First-principles data

amorphous InGaZnO4 of low density (4.75 g/cm³), O atom (neighbours Ga at 1.83 Å (which has 4 O), Zn at 1.94 Å (4 O), In at 2.06 Å (4 O); 2.85 Å from the defect) at an O vacancy (charge +1; the missing O was bonded to 1 In, 1 Ga and 1 Zn; nearest metals In at 1.7 Å, Zn at 1.9 Å, Ga at 2.7 Å, Zn at 2.9 Å and Zn at 3.6 Å)
functional: HSE06 on r2SCAN geometries
remark: not checked against measurements; a learned potential made the glass; this form is never the stable one in HSE06
oxygen-17 isotropic hyperfine coupling (HFC): -46.7 MHz
smallest-magnitude principal component of the oxygen-17 hyperfine interaction: -38.8 MHz
¹⁷O hyperfine tensor eigenvalue of second-largest magnitude: -38.9 MHz
¹⁷O hyperfine coupling Azz (largest-magnitude principal value): -62.5 MHz